Formula	Space group	Method	Result
PbGeS2	#31	r2SCAN+rVV10	net spin moment 0.00 μB per atom
Th31Ca	#221	r²SCAN	cell volume per atom 32.3 A^3/atom